Computed values

When Re solute in cubic ScAl (Pm-3m, no. 221) (rich limits set by the pure elements or spontaneous vacancies, ignoring other compounds) is calculated with optB86b-vdW on r²SCAN geometries (remark: the same calculation in r2SCAN missed its lab check; this route is in doubt), the equilibrium activation energy of diffusion by Sc vacancies, from its most stable site (Sc-rich) is 5.20 eV and the equilibrium activation energy of diffusion by Sc vacancies, from its most stable site (Al-rich) is 2.34 eV.